Calculated properties

wurtzite GaN [P63mc], interstitial Pt, in its lowest form at each charge / DFT-HSE06 (remark: not checked against measurements) / formation energy change ΔE_form at the VBM for defect charge +2 and a -1.5% hydrostatic change in cell volume: 432 meV / formation energy change ΔE_form at the VBM for defect charge +2 and a +1.5% hydrostatic change in cell volume: -416 meV / strain-induced shift in formation energy under -2% in-plane biaxial strain on (001), q = +2, EF = E_VBM: 910 meV / strain-induced shift in formation energy under +2% in-plane biaxial strain on (001), q = +2, EF = E_VBM: -596 meV / E_form(ε = -1%) − E_form(ε = 0), uniaxial σ ∥ [100], q = +2, EF = EV, lowest-energy orientation: 220 meV / E_form(ε = +1%) − E_form(ε = 0), uniaxial σ ∥ [100], q = +2, EF = EV, lowest-energy orientation: -82 meV